Computed values

Zr3GaN (space group Cmcm) / r²SCAN / elongation of the Wulff shape 1.05 / flatness of the Wulff construction 1.02 / Wulff area fraction of the main facet family 35 % / area-weighted mean surface energy from the Wulff construction 1.96 J/m2 / formation energy of a 5 nm nanoparticle -0.920 eV per atom / sphericity of the equilibrium crystal shape 0.94
SrCaSiO4 (calcium strontium orthosilicate) (space group Pnma) / HSE / computed bandgap 5.30 eV